compound  symmetry  system  functional  result
As2Te3  -  sheet, -1.5% uniaxial strain along a shortest lattice vector  DFT-PBEsol  E(ε) − E(0) 1.896 meV per atom; uniaxial stress (tension positive) -0.931 N/m
GeBi2Te4  -  freestanding sheet, -1.6% biaxial strain in its plane  MACE-MPA-0 (machine-learned potential)  E(ε) − E(0) 3.363 meV per atom; average in-plane stress (tensile positive) -1.458 N/m
GaInPSb  P3m1, trigonal  +1.2% biaxial strain in the (0001) plane  MACE-MPA-0+D3(BJ) (machine-learned potential)  E(ε) − E(0) 2.919 meV per atom; direction-averaged in-plane stress σip (positive for tension) 1.399 GPa
Sb4Se3Te3  -  sheet, +1.5% uniaxial strain along a shortest lattice vector  PET-OMat-S (machine-learned potential)  E(ε) − E(0) 1.164 meV per atom; uniaxial stress (tension positive) 0.759 N/m
InAlAg2Te4  I-4, tetragonal  +0.8% biaxial strain in the (001) plane  PET-MAD-S 1.6 (machine-learned potential)  E(ε) − E(0) 0.511 meV per atom; direction-averaged in-plane stress σip (positive for tension) 0.318 GPa
AlBN2  P3m1, trigonal  -0.8% biaxial strain in the (0001) plane  SevenNet-l3i5 (machine-learned potential)  E(ε) − E(0) 1.737 meV per atom; direction-averaged in-plane stress σip (positive for tension) -4.254 GPa
rutile (TiO2)  -  +1.5% shear strain between [100] and [001]  rigid-ion Morse (force field)  E(ε) − E(0) 0.992 meV per atom; τ 2.022 GPa
Ti3HfN4  Cmmm, orthorhombic  +1.5% shear strain between [100] and [010]  PET-OMat-S (machine-learned potential)  E(ε) − E(0) 0.854 meV per atom; τ 1.838 GPa
hexagonal La2O3  -  +2.25% biaxial strain in the (0001) plane  PBE+D3(BJ)  E(ε) − E(0) 11.26 meV per atom; direction-averaged in-plane stress σip (positive for tension) 4.747 GPa
Pd2GeSi  Pmn21, orthorhombic  +0.75% biaxial strain in the (001) plane  MACE-MPA-0 (machine-learned potential)  E(ε) − E(0) 0.845 meV per atom; direction-averaged in-plane stress σip (positive for tension) 1.148 GPa
Cu2FeSnS4  Fmm2  +3% biaxial strain in the (100) plane  PET-OMat-S (machine-learned potential)  E(ε) − E(0) 12.94 meV per atom; direction-averaged in-plane stress σip (positive for tension) 3.344 GPa
Ni2PAsS2  P21  +2% biaxial strain in the (001) plane  PET-OMat-S (machine-learned potential)  E(ε) − E(0) 7.367 meV per atom; direction-averaged in-plane stress σip (positive for tension) 3.844 GPa